r2SCAN on r2SCAN+rVV10 geometries gives a surface W atom (bonded to 10 W, and to Sn of the adsorbate; level with the adsorbate-free surface's top heavy atom; one of 2 alike) beside reacted SnCl4 (split into Sn (on W) and 4 × Cl (on W)) on pristine tungsten (110) substrate (coverage = 0.88/nm2) (remark: other products may be lower) a Q$_{Bader}$ of W (ground state) of -0.07 e, a Bader charge of W with the core hole (hole charge included) of -0.69 e and a spread of the W 4f7/2 initial-state shifts across like atoms (highest minus lowest) of 0.25 eV.